When PdTiF6 (R-3) is calculated with DFT-r2SCAN, the valence-band hole effective mass within the ab plane is 8.7 m₀ and the m*h,∥c is 9.0 m₀.